Calculated properties

Within MS1, Rh$_{3}$CaGe$_{2}$ in P6/mmm, hexagonal (remark: doubtful) is found to have a density of states within about 0.2 eV of the Fermi level of 0.304 states/eV per atom.

Cd$_{3}$Ir$_{4}$Fe in P4/mmm, tetragonal was studied in r2SCAN meta-GGA, where its density of states within about 0.2 eV of the Fermi level equals 0.602 states/eV per atom, its spin polarisation near the Fermi level equals -7.55 %, its shear modulus (Hill average) equals 64.53 GPa, its Young's modulus (Hill average) equals 174.3 GPa, its elastic constant C11 equals 314.9 GPa and its elastic constant C12 equals 95.48 GPa.

Within OFR2, CoNi5 in C2/m is found to have a density of states within about 0.2 eV of the Fermi level of 1.162 states/eV per atom, a spin polarisation near the Fermi level of -73.34 % and a largest spin moment on one atom of 1.757 μB.

MgCePt2P2 in P-3m1 was studied in r2SCAN+rVV10, where its density of states within about 0.2 eV of the Fermi level equals 1.035 states/eV per atom.